DFT results

r²SCAN predicts that Ba3Zn2Sn3Pb (Cm) has a cell volume per atom of 33 A^3/atom.